{"formula": "ferroelectric Pca2_1 Hf0.5Zr0.5O2(001) film sandwiched between Ti-terminated TiN(111) electrodes under short-circuit conditions", "case": "8 cation planes thick, ordered alloy, rock-salt TiN strained to fit the film, abrupt single-domain model, polarization counted from cubic fluorite, with Ti in place of all the outermost cations at its top interface, polarized toward the top interface", "xc": "r²SCAN+rVV10", "remark": "not checked against measurements; the film became distorted at an interface", "zero-field surface-normal polarization of the local structure at mid-thickness (cubic fluorite taken as P = 0) [μC cm⁻²]": 51.9, "perpendicular strain ε⊥ at the centre of the film, measured from bulk with the same in-plane lattice [%]": 0.0, "bulk ⟨Δz⟩ (mean out-of-plane polar cation–anion offset) [Å]": 0.29}
{"formula": "tetragonal (P4mm) BaTiO3(001) sandwiched between short-circuited Ir(001) electrodes", "case": "16 cation planes thick, ending in TiO2 below and BaO above, fcc Ir strained to fit the film, abrupt single-domain model, polarized away from the top interface", "xc": "r²SCAN+rVV10", "remark": "not checked against measurements; carriers spilled into the film in r2SCAN+rVV10, so barriers and fields reflect a pinned band edge, not the interface", "OOP polarization at E = 0 for the atomic configuration at the center of the film [μC cm⁻²]": 30.0, "electric displacement field (D) at the film midplane [μC cm⁻²]": 29.7}
{"formula": "W(110)/w-Al0.67Sc0.33N(0001)/W(110) capacitor in short circuit", "case": "8 cation layers, cation-ordered alloy with the minority species in zigzag chains, body-centered cubic W strained into lattice match with the film, sharp-interface monodomain model", "xc": "r²SCAN+rVV10", "remark": "not checked against measurements", "zero-field Pz of the mid-film structure (layered hexagonal reference) [μC cm⁻²]": 109.4, "electric displacement field (D) at the film midplane [μC cm⁻²]": 110.9, "perpendicular strain ε⊥ at the centre of the film, measured from bulk with the same in-plane lattice [%]": 0.4, "bulk ⟨Δz⟩ (mean out-of-plane polar cation–anion offset) [Å]": 0.50}
{"formula": "Cu(111)/w-GaN(0001)/Cu(111) capacitor in short circuit", "case": "idealized single-domain stack with sharp interfaces, film of 8 cation planes, its in-plane lattice imposed on cubic close-packed Cu", "xc": "r²SCAN+rVV10", "remark": "not checked against measurements", "zero-field Pz of the mid-film structure (layered hexagonal reference) [μC cm⁻²]": 134.1, "electric displacement field (D) at the film midplane [μC cm⁻²]": 134.4, "perpendicular strain ε⊥ at the centre of the film, measured from bulk with the same in-plane lattice [%]": -0.1, "bulk ⟨Δz⟩ (mean out-of-plane polar cation–anion offset) [Å]": 0.64}
{"formula": "(001)-oriented SrRuO3/P4mm-BaTiO3/SrRuO3 heterostructure with SrO-terminated electrodes under short-circuit boundary conditions", "case": "17 cation planes thick, ending in TiO2, cubic perovskite SrRuO3 strained to fit the film, abrupt single-domain model, with Hf in place of all the outermost cations at its top interface, polarized toward the top interface", "xc": "r²SCAN+rVV10", "remark": "not checked against measurements", "OOP polarization at E = 0 for the atomic configuration at the center of the film [μC cm⁻²]": 23.3, "electric displacement field (D) at the film midplane [μC cm⁻²]": 22.2, "perpendicular strain ε⊥ at the centre of the film, measured from bulk with the same in-plane lattice [%]": -0.9, "bulk ⟨Δz⟩ (mean out-of-plane polar cation–anion offset) [Å]": 0.14}